second intermediate in Y–O bond cleavage of YCl$_{2}$(H$_{2}$O)-OY(OH)$_{2}$(H$_{2}$O) (Y$_{2}$O$_{3}$ cluster model) by HF in water, 3 further explicit waters, etchant at 1 mol/L, a path on which the metal first binds the new group; at this point: with the bond whole and a new group other than water on the metal / ωB97M-V/SMD//B3LYP-D4 / Wiberg bond index of the Y–O bond to the leaving group: 0.20 / intrinsic atomic orbital (IAO) charge on the Y center: 1.24 e / q$_{IAO}$(leaving O): -0.67 e / Wiberg bond order (WBO) of the new yttrium–fluorine bond: 0.50
TS1 structure for attack of HF on YF$_{2}$(H$_{2}$O)-OY(OH)$_{2}$(H$_{2}$O) (a molecular model of Y$_{2}$O$_{3}$) leading to Y–O cleavage in water, 3 further explicit waters, etchant at 1 mol/L, a path on which the metal first binds the new group; at this point: Y-F forms / ωB97M-V/SMD//B3LYP-D4 / Wiberg bond index of the Y–O bond to the leaving group: 0.45 / intrinsic atomic orbital (IAO) charge on the Y center: 1.54 e / q$_{IAO}$(leaving O): -0.84 e / Wiberg bond index (WBI) for the incipient Y–F bond: 0.10
TS2 for Y–O cleavage in Y(OH)$_{2}$(H$_{2}$O)-OY(OH)$_{2}$(H$_{2}$O) (Y$_{2}$O$_{3}$ cluster model) by HF + H$_{3}$O⁺ in water, 3 further explicit waters, etchant at 1 mol/L, its parts already together, a path on which the metal first binds the new group; at this point: 2 H transfers / ωB97M-V/SMD//B3LYP-D4 / Wiberg bond index of the Y–O bond to the leaving group: 0.23 / intrinsic atomic orbital (IAO) charge on the Y center: 1.57 e / q$_{IAO}$(leaving O): -0.69 e
the first intermediate in the aqueous cleavage of the Y-O bond of YF2(H2O)-OY(OH)2(H2O) (a cluster model of Y2O3) by HF, 3 further explicit waters, etchant at 1 mol/L, a path on which the metal first binds the new group; at this point: with the bond whole and a new group other than water on the metal / ωB97M-V/SMD//B3LYP-D4 / Wiberg bond index of the Y–O bond to the leaving group: 0.47 / intrinsic atomic orbital (IAO) charge on the Y center: 1.58 e / q$_{IAO}$(leaving O): -0.84 e
fourth transition state in the aqueous cleavage of the Y-O bond of Y(OH)2(H2O)-OSi(OH)3 (a cluster model of a silicate of Y) by H2O2 (keeping its O-O bond), 3 further explicit waters, etchant at 1 mol/L, a path on which the metal first binds the new group; at this point: Y-O breaks / ωB97M-V/SMD//B3LYP-D4 / Wiberg bond index of the Y–O bond to the leaving group: 0.07 / intrinsic atomic orbital (IAO) charge on the Y center: 1.47 e / q$_{IAO}$(leaving O): -0.87 e
fourth intermediate in the aqueous cleavage of the Y-O bond of Y(OH)2(H2O)-OY(OH)2(H2O) (a cluster model of Y2O3) by H3PO4, 3 further explicit waters, etchant at 1 mol/L, a path on which the metal first binds the new group; at this point: with the bond whole and a new group other than water on the metal / ωB97M-V/SMD//B3LYP-D4 / Wiberg bond index of the Y–O bond to the leaving group: 0.46 / intrinsic atomic orbital (IAO) charge on the Y center: 1.47 e / q$_{IAO}$(leaving O): -0.83 e
second activated complex formed when an aqueous HF$_{2}$⁻ ion cleaves the yttrium–oxygen bond of the Y$_{2}$O$_{3}$ model compound Y(OH)F(H$_{2}$O)-OY(OH)$_{2}$(H$_{2}$O), 3 further explicit waters, etchant at 1 mol/L, a path on which the metal first binds the new group; at this point: Y-F forms / ωB97M-V/SMD//B3LYP-D4 / Wiberg bond index of the Y–O bond to the leaving group: 0.41 / intrinsic atomic orbital (IAO) charge on the Y center: 1.49 e / q$_{IAO}$(leaving O): -0.85 e / Wiberg bond index (WBI) for the incipient Y–F bond: 0.07
third intermediate in the aqueous cleavage of the Y-O bond of Y(OH)F(H2O)-OY(OH)2(H2O) (a cluster model of Y2O3) by H3PO4, 3 further explicit waters, etchant at 1 mol/L, a path on which the metal first binds the new group; at this point: with the bond whole and a new group other than water on the metal / ωB97M-V/SMD//B3LYP-D4 / Wiberg bond index of the Y–O bond to the leaving group: 0.20 / intrinsic atomic orbital (IAO) charge on the Y center: 1.43 e / q$_{IAO}$(leaving O): -0.68 e
transition state 1 of the Y(OH)F(H$_{2}$O)-OY(OH)$_{2}$(H$_{2}$O) + HF$_{2}$⁻ reaction in water (Y–O scission, cluster model of Y$_{2}$O$_{3}$), 3 further explicit waters, etchant at 1 mol/L, a path on which the metal first binds the new group; at this point: Y-F forms / ωB97M-V/SMD//B3LYP-D4 / Wiberg bond index of the Y–O bond to the leaving group: 0.40 / intrinsic atomic orbital (IAO) charge on the Y center: 1.42 e / q$_{IAO}$(leaving O): -0.86 e / Wiberg bond index (WBI) for the incipient Y–F bond: 0.11
second transition state of F⁻ attack on the Y$_{2}$O$_{3}$ model cluster YCl$_{2}$(H$_{2}$O)-OY(OH)$_{2}$(H$_{2}$O) in aqueous solution (Y–O cleavage pathway), 3 further explicit waters, etchant at 1 mol/L, a path on which the metal first binds the new group; at this point: Y-O breaks / ωB97M-V/SMD//B3LYP-D4 / Wiberg bond index of the Y–O bond to the leaving group: 0.07 / intrinsic atomic orbital (IAO) charge on the Y center: 1.26 e / q$_{IAO}$(leaving O): -0.88 e
first intermediate in the cleavage of the Y–O bond of the Y$_{2}$O$_{3}$ cluster model YCl$_{2}$(H$_{2}$O)-OY(OH)$_{2}$(H$_{2}$O) by HCl in aqueous solution, 3 further explicit waters, etchant at 1 mol/L, its parts already together, a path on which the metal first binds the new group; at this point: with the bond whole and a new group other than water on the metal / ωB97M-V/SMD//B3LYP-D4 / Wiberg bond index of the Y–O bond to the leaving group: 0.42 / intrinsic atomic orbital (IAO) charge on the Y center: 1.09 e / q$_{IAO}$(leaving O): -0.82 e